Simulation summary

At the r²SCAN level, Pd₂CuSn (P4/mmm, tetragonal) (at 2 GPa) shows a calculated band gap of 0.00 eV.